r2SCAN gives CN2NbTa2 (Pm) a shortest Ta nearest-neighbour distance of 2.030 Å and a maximum first-shell bond length around tantalum of 2.186 Å.
r2SCAN predicts that M-type LuO4Ta (C2/c) has a shortest Ta nearest-neighbour distance of 1.862 Å and a maximum first-shell bond length around tantalum of 1.941 Å.